First-principles data

OsCp2 adsorbed on α-cristobalite SiO2(101) with 4.9 single silanols per nm², 0.61 intact molecules per nm² by r2SCAN+rVV10 => deformation energy of the surface 0.16 eV, deformation energy of the adsorbate 0.04 eV, interaction energy of the deformed adsorbate and surface -1.05 eV, nonlocal dispersion term of the adsorption energy -0.43 eV
Zr(NMe2)4 adsorbed on bare monoclinic HfO2(-111), 0.76 intact molecules per nm² by r2SCAN+rVV10 => deformation energy of the surface 1.36 eV, deformation energy of the adsorbate 2.35 eV, interaction energy of the deformed adsorbate and surface -7.57 eV, nonlocal dispersion term of the adsorption energy -1.16 eV